## Co impurity at the hcp-Ru Σ13(31-40)[0001] STGB, substituting for Ru 2.0 Å from the boundary plane, one solute atom per 0.83 nm²
r2SCAN meta-GGA results
remark: this method missed its lab check
segregation energy from a substitutional site in bulk Ru (negative if bound): -0.17 eV

## Mo at the Ru/TiN coincidence phase boundary, (0001) plane of Ru against the N-terminated (111) plane of TiN, substituting on the most compressed Ru site, one solute atom per 1.01 nm², matched at 16:13 surface cells, rotated by 13.9°, TiN strained by 0.3% and 0.3%
r2SCAN meta-GGA results
remark: not checked against measurements; an idealized interface, with no sites tried inside the TiN
segregation energy from a substitutional site in bulk Ru (negative if bound): -0.98 eV

## Co dopant at the coincidence-site-lattice interface between Ru(0001) and two stacked graphene sheets, substituting on the most open Ru site, one solute atom per 0.82 nm², matched at 13:16 surface cells, rotated by 13.9°, graphene strained by -1% and -1%
r2SCAN+rVV10 results
remark: not checked against measurements; an idealized interface, with no sites tried inside the graphene
segregation energy from a substitutional site in bulk Ru (negative if bound): -0.57 eV

## Al at the coincidence interface of Ru(0001) with Al-terminated α-Al2O3(0001), most stable interstitial site, one solute atom per 0.76 nm², matched at 3:1 surface cells, rotated by 30°, Al2O3 strained by -1.6% and -1.6%
r2SCAN meta-GGA results
remark: not checked against measurements; an idealized interface, with no sites tried inside the Al2O3; the cell's two interfaces act on each other across the thin layer
segregation energy from a substitutional site in bulk Ru (negative if bound): 0.59 eV

## Mn at the Ru(0001)/Si-terminated 3C-SiC(111) coincidence interface, one solute atom per 0.76 nm², matched at 4:3 surface cells, rotated by 30°, SiC strained by 1.4% and 1.4%
RPBE results
remark: not checked against measurements; an idealized interface, with no sites tried inside the SiC
segregation energy from a substitutional site in bulk Ru (negative if bound) (most stable site): -0.32 eV

## Cu at the Ru(0001)/β-Si3N4(0001) coincidence interface, one solute atom per 1.58 nm², matched at 25:3 surface cells, rotated by 30°, Si3N4 strained by 2.6% and 2.6%
RPBE results
remark: not checked against measurements; an idealized interface, with no sites tried inside the Si3N4
segregation energy from a substitutional site in bulk Ru (negative if bound) (most stable site): -0.94 eV

## P at the coincidence interface of Ru(0001) with O-terminated α-quartz SiO2(0001), one solute atom per 0.82 nm², matched at 13:4 surface cells, rotated by 13.9°, SiO2 strained by -0.9% and -0.9%
r2SCAN meta-GGA results
remark: not checked against measurements; an idealized interface, with no sites tried inside the SiO2
segregation energy from a substitutional site in bulk Ru (negative if bound) (most stable site): -2.22 eV